- La4Re6O19 (space group I23): DFT (r2SCAN) mean atomic volume 12.8 Å3/atom
- Au4MgSr2Ge3 (space group P-4m2, tetragonal): DFT (r2SCAN) interband ε_2 at 3 eV 11, interband ε_2 at 5 eV 6.1
- Zn4CuCa5 (space group P4/mmm, tetragonal): DFT (r2SCAN) DOS(E_F) 0.66 per eV per atom
- LiHI (space group C2/m, monoclinic): r2SCAN+rVV10 E_form -0.88 eV/atom
- K3Ag2MnBr9 (space group P-3m1): hybrid DFT (HSE06) computed bandgap energy 0.00 eV
- Al2MgY4 (space group R-3m, rhombohedral): DFT (r2SCAN) nearest-neighbour bond length d(Y–Al) 3.04 angstrom, nearest-neighbour bond length d(Y–Mg) 3.23 angstrom
- PtIr2NiLa6 (space group R3, rhombohedral): DFT (r2SCAN) zz component of the Ni electric-field-gradient tensor in its principal axis system -2.48 ×10²¹ V/m², EFG asymmetry (Ni) 0.00, unsigned quadrupole coupling constant (QCC) of Ni 9.71 MHz, maximum nickel nuclear quadrupole resonance (NQR) frequency 4.86 MHz
- alpha-Co2P2O7 (space group P21/c): r2SCAN+U average Bader volume per Co atom 10.1 Å^3, average Bader volume per P atom 2.7 Å^3, average Bader volume per O atom 13.7 Å^3